Computed values

- clean Ta(110), ordered monolayer of the carboxylic acid C19H38O2 (R-COOH → RCOO* + ½ H2, R = octadecyl), packing density 4.35 molecules/nm², 1 per supercell: optB88-vdW on rev-vdW-DF2 geometries (remark: this kind of calculation missed its lab check; such changes were mostly too negative; noisy by about 0.05 eV; a carboxylate has bent over, and binds through its carbon too) change in work function after coating (Δφ) -1.52 eV
- the gas-phase dissociation YCl2(SH)⁺ → YCl(SH) + Cl⁺: ωB97M-V//ωB97X-D3(BJ) (remark: not checked against measurements) dissociation energy D_0 9.02 eV
- SiO2 on Si0.75Ge0.25(001) strained to Si, O atom (bonded to 2 Si at 1.63 to 1.64 Å with an angle of 146°; 2.6 Å from the defect's centre; 4.5 Å into the amorphous SiO2 from the interface) at an O vacancy (charge 0; 3.0 Å into the amorphous SiO2 from the interface) in a stack: r2SCAN ΔSCF on HSE06 geometries (remark: atoms' shifts narrowly missed their lab check; one small model of the interface; the alloy is an ordered stand-in) E$_{B}$(O 1s, with defect) − E$_{B}$(O 1s, same atom without defect) -0.29 eV
- OSG (SiCOH) with one methyl group per Si atom (modeled as Si$_{22}$C$_{22}$O$_{33}$H$_{66}$), reaction Si-O + H2O → Si-OH + H-O of one molecule with one Si-O bond, minimum from a search over such bonds: PBE0-D3(BJ) on r2SCAN+rVV10 geometries (remark: barely checked against measurements; the glass is a bond-switching model; probably about 0.2 eV too low, to judge by coupled cluster on molecules) energy of the activated complex relative to the free gas and the bare glass 1.12 eV
- CdI2-type hafnium disulfide, P substitutional on S (PS): DD-RSH-CAM (remark: this charge state isn't settled) shortest P–S separation, defect charge +3 2.13 Å, off-center distance of the P dopant, charge state +3 1.70 Å, shortest P–Hf separation, defect charge 0 2.58 Å, off-center distance of the P dopant, charge state 0 0.06 Å
- tetragonal (P42/nmc) HfO$_{2}$:Nb,N with Nb at a cation-site fraction of 12.5% and N at an anion-site fraction of 6.25%, stress-free, Hf$_{28}$Nb$_{4}$O$_{60}$N$_{4}$ SQS supercell, one configuration: r2SCAN+rVV10 effective coordination number of niobium 4.6, average bond length l$_{av}$ of Nb 1.963 Å, effective coordination number of hafnium 6.6, average bond length l$_{av}$ of Hf 2.136 Å, effective coordination number of oxygen 3.2, average bond length l$_{av}$ of O 2.120 Å
- monoclinic hafnium oxide in P2$_{1}$/c, monoclinic, Ta substitutional on Hf (TaHf), most favourable atomic arrangement for each defect charge: HSE06 hybrid DFT (remark: the supercell may bias an open shell's anisotropy; not checked against measurements) lowest principal value of the force dipole tensor at defect charge q = 0 (positive when it dilates the crystal) -5.1 eV, P$_{2}$ (q = 0), elastic dipole tensor eigenvalue with P$_{1}$ ≤ P$_{2}$ ≤ P$_{3}$ (positive for expansion) -2.3 eV, largest principal value of the elastic dipole tensor in charge state 0 (positive for lattice expansion) -0.4 eV
- α-cristobalite SiO$_{2}$(101) (4.9 single silanols per nm²) with adsorbed SiCl$_{3}$, molecularly adsorbed at 0.61 per nm²: r2SCAN+rVV10 deformation energy of the surface 0.08 eV, distortion energy of the adsorbate, E$_{dist}$,ads 0.02 eV, interaction energy between the deformed adsorbate and the deformed surface -0.58 eV, change in nonlocal dispersion energy on adsorption -0.26 eV, ΔE$_{ZPE}$ on adsorption 0.01 eV, maximum harmonic frequency of the adsorbate 576 cm-1